First-principles data

We ran HSE on interstitial oxygen near the interface between amorphous HfO2 and the underlying amorphous InGa3Zn2O8 (0.1 Å deep in amorphous HfO2 measured from interface 2, +2 state with 1 Hf and 2 O neighbours, -2 state with 2 Hf and 1 In neighbours) (remark: one site in one model; shallow levels aren't counted) and found that its stable charge state at the VBM of amorphous InGa3Zn2O8 is 2 e and its stable charge q with the Fermi energy at the amorphous InGa3Zn2O8 conduction-band edge is -2 e. We ran r²SCAN on interstitial oxygen near the interface between amorphous Al2O3 and the underlying amorphous InGa3Zn2O8 (in a-InGa3Zn2O8, 5.8 Å from interface 1, bonded to 1 O when q = +2 and to 1 Ga + 2 In + 1 Zn when q = -2) (remark: one site in one model; shallow levels aren't counted; the defect moves or rebonds away from this site; its depth differs with its charge) and found that its stable charge state at the VBM of amorphous InGa3Zn2O8 is 2 e and its stable charge q with the Fermi energy at the amorphous InGa3Zn2O8 conduction-band edge is -2 e.